Simulation summary

Formula; Case; Theory; Remark; BDE at 0 K [eV]
removal of one chlorine atom from an isolated YCl3(AsH3) molecule to leave YCl2(AsH3); -; PBE0-D3(BJ)//ωB97X-D3(BJ); not checked against measurements; 5.63
the gas-phase dissociation AlMe(OH)2 → Al(OH)2 + CH3; -; ωB97M-V//ωB97X-D3(BJ); not checked against measurements; 3.70
removal of one chlorine atom from an isolated RuCl(CO)3 molecule to leave Ru(CO)3; -; CCSD(T)//ωB97X-D3(BJ); not checked against measurements; 3.43
gas-phase dissociation SiH(NHtBu) → Si(NHtBu) + H; -; CCSD(T)//ωB97X-D3(BJ); not checked against measurements; 3.22
gas-phase dissociation Ir(Me-amd)(C2H4)2 → Ir(C2H4)2 + Me-amd; Me-amd: N,N'-dimethylacetamidinato; B2GP-PLYP-D3(BJ)//ωB97X-D3(BJ); not checked against measurements; 3.81
removal of one hydrogen atom from an isolated PH3 molecule to leave PH2; -; CCSD(T)//ωB97X-D3(BJ); not checked against measurements; 3.47
removal of one fluorine atom from an isolated GaF3(CO) molecule to leave GaF2(CO); -; ωB97M-V//ωB97X-D3(BJ); not checked against measurements; 5.36
gas-phase dissociation CuF(dmap) → Cu(dmap) + F; dmap: 1-dimethylamino-2-propoxo; ωB97M-V//ωB97X-D3(BJ); not checked against measurements; 4.49
removal of PF3 from gaseous Fe(PF3)2 to leave Fe(PF3); -; PBE0-D3(BJ)//ωB97X-D3(BJ); "not checked against measurements; a ground state's spin is unsure"; 1.04
gas-phase dissociation SiCl2(NMe2) → SiCl(NMe2) + Cl; -; ωB97M-V//ωB97X-D3(BJ); not checked against measurements; 2.58
removal of CO from gaseous W(CO)5(N2) to leave W(CO)4(N2); -; PBE0-D3(BJ)//ωB97X-D3(BJ); not checked against measurements; 2.00
the gas-phase dissociation AuMe2(PMe3) → AuMe2 + PMe3; -; B2GP-PLYP-D3(BJ)//ωB97X-D3(BJ); not checked against measurements; 1.22
the gas-phase dissociation SbI3 → SbI2 + I; -; B2GP-PLYP-D3(BJ)//ωB97X-D3(BJ); not checked against measurements; 2.08
the gas-phase dissociation SiHCl2I → SiCl2I + H; -; ωB97M-V//ωB97X-D3(BJ); not checked against measurements; 3.78
gas-phase dissociation ZnMe(StBu) → ZnMe + StBu; -; PBE0-D3(BJ)//ωB97X-D3(BJ); not checked against measurements; 3.40
removal of OAc from gaseous ZrCl3(OAc) to leave ZrCl3; -; ωB97M-V//ωB97X-D3(BJ); not checked against measurements; 5.36
removal of O2CH from gaseous Zn(O2CH)2 to leave Zn(O2CH); -; ωB97M-V//ωB97X-D3(BJ); not checked against measurements; 4.55
removal of one chlorine atom from an isolated NiCl2 molecule to leave NiCl; -; CCSD(T)//ωB97X-D3(BJ); not checked against measurements; 3.92
the gas-phase dissociation Si(NH2)(OMe) → Si(NH2) + OCH3; -; r2SCAN-D4//ωB97X-D3(BJ); not checked against measurements; 4.33
gas-phase dissociation SiMe(vinyl) → SiMe + C2H3; -; r2SCAN-D4//ωB97X-D3(BJ); not checked against measurements; 3.39
removal of NCO from gaseous Te(NCO)2 to leave Te(NCO); -; CCSD(T)//ωB97X-D3(BJ); not checked against measurements; 2.54
gas-phase dissociation SiEt(NMe2) → Si(NMe2) + C2H5; -; PBE0-D3(BJ)//ωB97X-D3(BJ); not checked against measurements; 2.75
reaction (CF3)2C=CH2(g) → (CF3)2CCH(g) + H(g); parent molecule: hexafluoroisobutene; B2GP-PLYP-D3(BJ)//ωB97X-D3(BJ); not checked against measurements; 4.81
gas-phase dissociation InMe3(NHMe2) → InMe3 + HNMe2; -; PBE0-D3(BJ)//ωB97X-D3(BJ); not checked against measurements; 0.76